| Compound | Space group | Case | Method | Result |
|---|---|---|---|---|
| rhombohedral MgO6Sc2Sn | R3 | at 4 GPa | PBEsol | volume 11.2 Å³/atom |
| tetragonal BeCd2PbS4 | I-42m | - | r2SCAN | hole mass (harmonic mean over directions) 0.508 m_e; highest zone-centre vibration of the computed cell 480.6 cm⁻¹ |
| rhombohedral ordered SnSi1.5Ge0.5C2 | R3m | at 3 GPa | LDA | density of states within about 0.2 eV of the Fermi level 0.117 states/eV per atom |
| Ga2Al3P4As | Imm2 | at 2 GPa | HSE06 | calculated band gap 2.14 eV |